First-principles data

When the (001) surface of HfZn3 (space group Cmcm) is calculated with r2SCAN meta-GGA, the E_vac − EF is 4.39 eV. We ran r2SCAN meta-GGA on the (212) surface plane of Mn2IrPt intermetallic (space group P4/mmm, No. 123) and found that its E_vac − EF is 4.57 eV. When the (100) surface plane of BaIrGe3 (barium iridium germanide) (space group I4mm, No. 107) is calculated with r2SCAN meta-GGA, the E_vac − EF is 3.59 eV. When the (10-10) surface plane of NaCdBi intermetallic (space group P6_3mc, No. 186) is calculated with r2SCAN+rVV10, the E_vac − EF is 2.82 eV. When the (112) surface plane of MgAu intermetallic (space group I4_1/amd, No. 141) is calculated with r2SCAN meta-GGA, the E_vac − EF is 4.23 eV. When the (101) surface plane of VCrCo2Si2 (vanadium chromium cobalt silicide) (space group P2_1/m, No. 11) is calculated with r2SCAN meta-GGA, the E_vac − EF is 4.40 eV. We ran r2SCAN meta-GGA on the (20-1) surface of Fe5Co3Ni2 (space group P2/m) and found that its E_vac − EF is 4.83 eV. When the (0001) surface plane of SbSe (space group P-3m1, No. 164) is calculated with r2SCAN+D4, the E_vac − EF is 4.84 eV. When the (100) surface plane of YNiSb (yttrium nickel antimonide) (space group F-43m, No. 216) (without spin polarization) is calculated with r2SCAN meta-GGA, the E_vac − EF is 3.35 eV. We ran r2SCAN meta-GGA on the (100) surface plane of MgMn2Ga intermetallic (space group I4/mmm, No. 139) and found that its E_vac − EF is 4.11 eV. When the (01-15) surface of Co3Ni4Cu (space group R-3m) is calculated with r2SCAN meta-GGA, the E_vac − EF is 4.85 eV. When the (301) surface of Sn2Ge (space group C2/m) is calculated with r2SCAN meta-GGA, the E_vac − EF is 4.69 eV. We ran r2SCAN meta-GGA on the (11-20) surface of Hf2Mn3Al (space group R-3m) and found that its E_vac − EF is 3.86 eV. We ran r2SCAN meta-GGA on the (210) surface plane of Co3Si5 (cobalt silicide) (space group I4/m, No. 87) and found that its E_vac − EF is 5.00 eV. When the (110) surface plane of ZrTc intermetallic (space group Pm-3m, No. 221) is calculated with r2SCAN meta-GGA, the E_vac − EF is 4.26 eV. We ran r2SCAN meta-GGA on the (10-11) surface plane of Hf4Ta3 intermetallic (space group P6/mmm, No. 191) and found that its E_vac − EF is 3.81 eV. When the (101) surface plane of Fe5Si2B (space group I4/mcm, No. 140) is calculated with r2SCAN meta-GGA, the E_vac − EF is 4.30 eV. We ran r2SCAN meta-GGA on the (301) surface plane of LuCr2Zn4 intermetallic (space group I4/mmm, No. 139) and found that its E_vac − EF is 4.06 eV. When the (201) surface plane of V6InSn intermetallic (space group Pm-3, No. 200) is calculated with r2SCAN meta-GGA, the E_vac − EF is 4.12 eV. When the (21-30) surface plane of Ta2MnCo3 intermetallic (space group P6_3/mmc, No. 194) is calculated with r2SCAN+rVV10, the E_vac − EF is 4.31 eV. When the (100) surface plane of CoZn intermetallic (space group Pnma, No. 62) is calculated with DFT (PBEsol), the E_vac − EF is 4.78 eV. We ran r2SCAN meta-GGA on the (213) surface plane of FeNi3 intermetallic (space group I4/mmm, No. 139) and found that its E_vac − EF is 4.53 eV. We ran r2SCAN meta-GGA on the (10-13) surface plane of Li4SrIn4Ge4 (lithium strontium indium germanide) (space group P-3m1, No. 164) and found that its E_vac − EF is 3.77 eV. We ran r2SCAN meta-GGA on the (01-11) surface of YAl2Si2 (space group P-3m1) and found that its E_vac − EF is 3.48 eV. When the (112) surface plane of TaNiAs (tantalum nickel arsenide) (space group Pnma, No. 62) (without spin polarization) is calculated with r2SCAN meta-GGA, the E_vac − EF is 4.48 eV. When the (010) surface plane of triclinic Mn4Al11 is calculated with r2SCAN meta-GGA, the E_vac − EF is 4.33 eV. We ran r2SCAN meta-GGA on the (102) surface plane of WMoB (tungsten molybdenum boride) (space group P4/mbm, No. 127) and found that its E_vac − EF is 4.22 eV. We ran r2SCAN meta-GGA on the (221) surface plane of MnFe3 intermetallic (space group Pm-3m, No. 221) and found that its E_vac − EF is 4.37 eV. When the (011) surface plane of CoPd5Si2 (cobalt palladium silicide) (space group P2_1/m, No. 11) is calculated with r2SCAN meta-GGA, the E_vac − EF is 4.74 eV. We ran r2SCAN meta-GGA on the (01-12) surface plane of MnNi2Al3 intermetallic (space group P-3m1, No. 164) and found that its E_vac − EF is 4.65 eV. When the (0001) surface plane of HgSn2As2 (mercury tin arsenide) (space group P-3m1, No. 164) is calculated with r2SCAN+rVV10, the E_vac − EF is 4.26 eV. When the (112) surface plane of Co8Ni3Pt5 intermetallic (space group P4/mmm, No. 123) is calculated with r2SCAN meta-GGA, the E_vac − EF is 4.74 eV.